First-principles data

r2SCAN+U run on Cu(AsF6)F [Imma] finished: density ρ = 3.59 g/cm³, decomposition energy ΔEd (compound minus competing phases) = -16 meV atom⁻¹
r²SCAN run on Zn4MnS5 [P3m1] finished: density ρ = 3.97 g/cm³, decomposition energy ΔEd (compound minus competing phases) = 9 meV atom⁻¹, E_coh = 3.38 eV per atom